Calculations on orthorhombic K<sub>2</sub>MnTe<sub>2</sub> in Ibam with r2SCAN+rVV10 and HSE06 yield an ε<sub>s</sub> of 7.0.